Computed values

Compound; Symmetry; Theory; Mean atomic volume [Å^3/atom]
Ba2 Mo1 Np1 O6; #87; r2SCAN+U; 15.2
Ag3 In4 La2 Zn1; #115; r²SCAN; 24.1
Ni1 Si1 Zn1; #129; r²SCAN; 13.2
Ag1 In2 Mg6; #189; r²SCAN; 21.6